Computed values

Formula, Symmetry, Case, Theory, a [angstrom], Cell length b [angstrom], Lattice parameter c [angstrom], ρ_calc [g cm⁻³], Mean nearest-neighbour distance [angstrom], Distance from carbon to the closest atom in its first coordination shell [angstrom]
monoclinic CSi7, "Cm, No. 8", -0.75% biaxial strain in the (001) plane, GGA-PBEsol, 12.04, 3.600, 6.370, 2.545, 2.122, 1.904